First-principles data

BaCu2GeS4 in P3_121, n-type carriers by HSE06 + SOC -> largest ratio of power factor to scattering time at 300 K 7.9 ×10¹⁰ W/(m K² s), largest ratio of power factor to scattering time at 600 K 18 ×10¹⁰ W/(m K² s), largest ratio of power factor to scattering time at 900 K 25 ×10¹⁰ W/(m K² s)
MgP2 in Cmce by HSE06 + SOC -> intrinsic thermopower at 900 K -385 μV K⁻¹
La2OS2 in Pnma by r2SCAN -> frequency of the highest polar LO mode 475 1/cm
LaRhO3 in Pnma by r2SCAN -> La RMS displacement per axis at 0 K 0.033 Å, Rh RMS displacement per axis at 0 K 0.030 Å, O RMS displacement per axis at 0 K 0.056 Å
Ag2MgGaF7 in Imma, hole carriers by HSE06 + SOC (remark: The holes are so heavy that they may hop rather than move in bands, which the calculation assumes) -> Seebeck coefficient (1e+18 cm⁻³ doping, 300 K) 827 μV K⁻¹, Seebeck coefficient (1e+19 cm⁻³ doping, 300 K) 629 μV K⁻¹, Seebeck coefficient (1e+20 cm⁻³ doping, 300 K) 431 μV K⁻¹, Seebeck coefficient (1e+21 cm⁻³ doping, 300 K) 234 μV K⁻¹
CaBi6O4(PO4)4 in P-1 by r2SCAN -> mean on-site interatomic force constant (IFC) for Ca 96 N/m, mean on-site interatomic force constant (IFC) for Bi 192 N/m, mean on-site interatomic force constant (IFC) for P 962 N/m, mean on-site interatomic force constant (IFC) for O 279 N/m
Zn2GeSe4 in I-42m by r2SCAN -> Zn RMS displacement per axis at 0 K 0.049 Å, Ge RMS displacement per axis at 0 K 0.041 Å, Se RMS displacement per axis at 0 K 0.044 Å
Mg3Pd in P6_3cm by r2SCAN -> ρ(300 K) 13.0 uOhm cm
Zr3Si in P4_2/n, T = 300 K by r2SCAN -> cubic force at classical thermal amplitudes (% of harmonic) 14, four-phonon percentage of the total scattering rate of heat-carrying phonons 6, percentage of κ_lat carried by phonon coherences 4
Gd3InN in Pm-3m by r2SCAN -> absolute Raman scattering efficiency of the strongest line 0 ×10⁻⁹ per cm per sr, total Raman scattering efficiency 0 ×10⁻⁹ per cm per sr
ZnInGaTe4 in I-4 by r²SCAN+rVV10 and r²SCAN -> single-crystal elastic constant C11 53.0 GPa, single-crystal elastic constant C12 31.1 GPa, single-crystal elastic constant C13 24.6 GPa, single-crystal elastic constant C33 50.0 GPa, single-crystal elastic constant C44 24.7 GPa, single-crystal elastic constant C66 32.0 GPa
Sr3Zn2P4 in C2/m, T = 300 K by r2SCAN -> intragrain lattice thermal conductivity along a for a grain size of 100 nm 2.1 W/(m·K), b-axis κph within one 100 nm crystallite 3.0 W/(m·K), lattice thermal conductivity along the c axis within a single 100 nm grain 1.9 W/(m·K)
Ca4Zn3F14 in P-62m by r2SCAN (remark: signs depend on the cell's orientation) -> SHG coefficient d11 0.18 pm/V
SrAgScTe3 in P21/m, electrons by r²SCAN + SOC (remark: The undoped crystal's own electrons and holes change the coefficient by 10 μV/K or more up to 10¹⁸ per cm³ at 600 K and up to 10¹⁹ at 900 K, and the second set's often at heavier doping and lower temperature too. Those values hang on the gap, and on giving electrons and holes the same relaxation time. r2SCAN usually makes a gap too narrow. HSE06 gives these bands a gap of 0.81 eV) -> Seebeck coefficient (1e+18 cm⁻³ doping, 600 K) -339 μV K⁻¹, Seebeck coefficient (1e+19 cm⁻³ doping, 600 K) -336 μV K⁻¹, Seebeck coefficient (1e+20 cm⁻³ doping, 600 K) -153 μV K⁻¹, Seebeck coefficient (1e+21 cm⁻³ doping, 600 K) -40 μV K⁻¹
IrSbS in Pca2_1, T = 300 K by r2SCAN -> κL,a 22 W/(m·K), b-axis lattice thermal conductivity 19 W/(m·K), c-axis lattice thermal conductivity 22 W/(m·K)
ordered Zr0.75Ti0.25S2 in R-3m, n-type carriers by r²SCAN + SOC (remark: The undoped crystal's own electrons and holes change the coefficient by 10 μV/K or more up to 10¹⁸ per cm³ at 600 K and up to 10¹⁹ at 900 K, and the second set's often at heavier doping and lower temperature too. Those values hang on the gap, and on giving electrons and holes the same relaxation time. r2SCAN usually makes a gap too narrow. HSE06 gives these bands a gap of 1.28 eV) -> Seebeck coefficient (1e+18 cm⁻³ doping, 600 K) -628 μV K⁻¹, Seebeck coefficient (1e+19 cm⁻³ doping, 600 K) -445 μV K⁻¹, Seebeck coefficient (1e+20 cm⁻³ doping, 600 K) -264 μV K⁻¹, Seebeck coefficient (1e+21 cm⁻³ doping, 600 K) -118 μV K⁻¹
TaVO5 in P21/c by r2SCAN -> rms displacement u_rms of O along [100] at T = 298 K 0.123 Å, O rms displacement from equilibrium along b, ⟨u_b²⟩^(1/2), at 298 K 0.122 Å, rms thermal displacement of O atoms parallel to c at 298 K 0.124 Å
KTbS2 in R-3m, holes by r²SCAN + SOC -> Seebeck coefficient (1e+18 cm⁻³ doping, 300 K) 499 μV K⁻¹, Seebeck coefficient (1e+19 cm⁻³ doping, 300 K) 307 μV K⁻¹, Seebeck coefficient (1e+20 cm⁻³ doping, 300 K) 154 μV K⁻¹, Seebeck coefficient (1e+21 cm⁻³ doping, 300 K) 49 μV K⁻¹
LiMn(CO3)2 in P-1 by r²SCAN+U -> Li RMS displacement per axis at 0 K 0.098 Å, Mn RMS displacement per axis at 0 K 0.040 Å, C RMS displacement per axis at 0 K 0.050 Å, O RMS displacement per axis at 0 K 0.057 Å
TiSe5 in Cmcm, at 300 K by r²SCAN+rVV10 (remark: metallic, and in good metals electrons carry most of the heat; the lattice part leaves out scattering by electrons, so may be too high) -> κ_lat 3.8 W/(m·K), κL (isotopically pure) 3.8 W/(m·K), lattice thermal conductivity of a polycrystal with 100 nm grains 2.9 W/(m·K), phonon thermal diffusivity Dph 2.4 mm²/s, constant-volume volumetric heat capacity ρc_v 1.60 MJ/(m³ K), heat-capacity-weighted anharmonic phonon linewidth as a percentage of frequency 2.1
CrUSe3 in Pnma, T = 300 K by r2SCAN -> 50% thermal conductivity accumulation frequency 33 1/cm, 90% thermal conductivity accumulation frequency 121 1/cm
Nb3S2 in I4/mmm by r2SCAN -> resistivity at 300 K with current parallel to a 23 uOhm cm, resistivity parallel to c at 300 K 230 uOhm cm
Pb2(BO3)Br in P321 by r2SCAN -> total (electronic + ionic) dielectric constant 12.1
ordered Ba0.5Ca0.5As in P-62m, hole carriers by HSE06 + SOC -> Seebeck coefficient (1e+18 cm⁻³ doping, 900 K) -224 μV K⁻¹, Seebeck coefficient (1e+19 cm⁻³ doping, 900 K) 41 μV K⁻¹, Seebeck coefficient (1e+20 cm⁻³ doping, 900 K) 224 μV K⁻¹, Seebeck coefficient (1e+21 cm⁻³ doping, 900 K) 95 μV K⁻¹